[optB88-vdW] CaPdAs2 (space group Cmcm): calculated band gap = 0.00 eV
[DFT-PBEsol] HfNb2CN2 (space group I4mm), (100) slab, d_slab = 9.4 Å: surface formation energy = 2.97 J m⁻²
[N12] LaZrTe3 (space group C2/m): mean density of states in a window of roughly ±0.2 eV centred on E_F = 0.688 states/eV per atom
[DFT-PBEsol] CeY3Rh4P4 (space group C2): atomic volume = 18.2 A^3/atom
[r2SCAN+rVV10] YHBrI (space group P-3m1), freestanding sheet, 1-layer: formation energy per atom = -1.71 eV per atom
[DFT (r2SCAN)] HfAuN (space group R-3m), (11-20) slab, d_slab = 10.5 Å: ionization potential (IP) = 4.16 eV
[PET-OMat-S (machine-learned potential)] CoPt7Ge4 (space group Pm): bulk modulus B_0 = 157 GPa
[hybrid DFT (HSE06)] BaSrAl2Nb2O10 (space group C2): ρ = 4.760 g/cm³, mean nearest-neighbour distance = 1.912 angstrom, a = 6.968 angstrom, lattice parameter b = 9.213 angstrom, unit cell dimension c = 7.477 angstrom, lattice angle β of the conventional cell = 114.8 °
[HISS] RhCu4Al5 (space group P4/m), (110) slab, d_slab = 18.6 Å (remark: doubtful: it includes the strain energy of another functional's geometry): surface formation energy = 1.63 J m⁻²
[DFT-PBEsol] Sc6As2S (space group C2/m), (110) surface, 7.0 Å film: mean density of states in a window of roughly ±0.2 eV centred on E_F = 1.446 states/eV per atom
[r2SCAN+D3(BJ)] Au4Ag7Sb (space group C2/m), (110) slab, d_slab = 11.2 Å: calculated band gap = 0.00 eV
[hybrid DFT (HSE06)] cubic potassium hexabromoiridate(IV): mean density of states in a window of roughly ±0.2 eV centred on E_F = 0.824 states/eV per atom
[HISS] Bi2Te2Se (space group P21/m), (001) slab, d_slab = 11.9 Å: conduction band minimum below the vacuum level = 3.87 eV
[DFT-PBEsol] Pd8Au (space group I4/mmm), (100) slab, d_slab = 4.1 Å: mean density of states in a window of roughly ±0.2 eV centred on E_F = 2.551 states/eV per atom
[PET-OMat-S (machine-learned potential)] IrCoGa2 (space group P4/mmm), Al substituting for Co, 1 in 8: substitutional energy = 1.27 eV
[AM05] V6WGe (space group Pm-3): mean density of states in a window of roughly ±0.4 eV centred on E_F = 0.953 states/eV per atom
[DFT (r2SCAN)] RbYbO2 (space group R-3m), S on the O site, substituted fraction x = 1/14: a = 3.469 angstrom, unit cell dimension c = 19.77 angstrom, mean dopant–neighbour distance over the 3 closest atoms = 2.657 angstrom, per-atom volume change ΔV/V_0 = 4.362 %
[PBEsol0] ordered Ga0.75Al0.25N (space group P3m1), C on the N site (site 8 of 8), 12.5% C doping (remark: doubtful): net spin magnetisation per cell = 0.120 μB, largest atomic spin magnetic moment = 0.067 μB
[r2SCAN+SOC] TiTaSi (space group P31m): mean density of states in a window of roughly ±0.4 eV centred on E_F = 0.750 states/eV per atom
[DFT-PBEsol] Pt3Pd2Zn4 (space group P-3m1), (10-11) slab, d_slab = 10.1 Å: mean density of states in a window of roughly ±0.2 eV centred on E_F = 0.360 states/eV per atom
[DFT-PBEsol] CsReCl6 (space group R-3): polycrystalline shear wave velocity = 1.086 km/s, Debye temperature from elastic wave velocities = 119.6 K
[DFT-PBEsol] CrOCl, sheet: ionization potential (IP) = 5.53 eV
[hybrid DFT (HSE06)] Nb3N2 (space group R-3c), (10-11) surface, 6.5 Å film: mean density of states in a window of roughly ±0.2 eV centred on E_F = 0.407 states/eV per atom
[hybrid DFT (HSE06)] PdAuO2 (space group P63/mmc), In on the Au site, substituted fraction x = 1/8 (remark: doubtful: the cells may differ in a second way, such as a distortion that only some of them made, so their differences needn't come from the stated change): substitutional energy = -1.78 eV
[optB88-vdW] ordered RuGe0.5Sn0.5 (space group P4/mmm): calculated band gap = 0.00 eV
[r2SCAN+rVV10] ordered GeS1.5Se0.5, freestanding sheet (remark: doubtful: it includes the strain energy of another functional's geometry): formation energy per atom = -0.23 eV per atom
[DFT-PBEsol] Sc4Ru2NiGa (space group R-3m), neutral Sc-on-Ni antisite defect, 32-atom cell, chemical potentials of the pure elements: defect formation energy = 1.86 eV
[DFT-PBEsol] ordered Mg0.4Cd0.4Zn0.2Te (space group Cm), neutral vacant Cd site (site 2 of 2), 40-atom cell, chemical potentials of the pure elements: defect formation energy = 2.54 eV
[hybrid DFT (HSE06)] HfGe3O8 (space group P2/m): calculated largest energy gap near the Fermi level = 3.476 eV, calculated energy gap between occupied and unoccupied states = 3.476 eV
[r2SCAN+D3(BJ)] WTi2VO8 (space group Cmmm), N on the O site (next to 2 Ti and 1 V), substituted fraction x = 1/16 (remark: not the ground state): mean density of states in a window of roughly ±0.4 eV centred on E_F = 0.267 states/eV per atom, spin polarisation in the vicinity of the Fermi level = 54.19 %, net spin magnetisation per cell = 4.999 μB, largest atomic spin magnetic moment = 1.774 μB
[hybrid DFT (HSE06)] Cs2HfF4Cl2 (space group C2/m): a = 13.32 angstrom, lattice parameter b = 6.533 angstrom, unit cell dimension c = 5.536 angstrom
[PBE0] VNbO4 (space group Pmma), W on the Nb site, substituted fraction x = 1/4: calculated largest energy gap near the Fermi level = 2.302 eV, calculated energy gap between occupied and unoccupied states = 2.302 eV, net spin magnetisation per cell = 7 μB, largest atomic spin magnetic moment = 1.523 μB